Computed values

[r²SCAN+rVV10] a single Ir adatom on W(110), with half a layer of O in threefold hollows (2×1): distance to the nearest W atom (at the easiest hop's saddle) = 2.38 Å, height above the clean surface's outermost atom (at the easiest hop's saddle) = 0.76 Å, Bader charge (at the easiest hop's saddle) = -0.65 e, magnitude of its Hirshfeld spin moment (at the easiest hop's saddle) = 0.00 μB
[r²SCAN+rVV10] isolated Mo adatom on a pseudomorphic W monolayer on Ru(0001) (remark: the added element's arrangement is assumed): distance to the nearest W atom (at the easiest hop's saddle) = 2.44 Å, height above the clean surface's outermost atom (at the easiest hop's saddle) = 1.85 Å, Bader charge (at the easiest hop's saddle) = 0.01 e, magnitude of its Hirshfeld spin moment (at the easiest hop's saddle) = 0.00 μB
[r²SCAN+rVV10] a single W adatom on one layer of pseudomorphic W on Mo(110) (remark: the added element's arrangement is assumed): distance to the nearest W atom (at its lowest site) = 2.45 Å, height above the clean surface's outermost atom (at its lowest site) = 1.83 Å, Bader charge (at its lowest site) = -0.20 e, magnitude of its Hirshfeld spin moment (at its lowest site) = 0.00 μB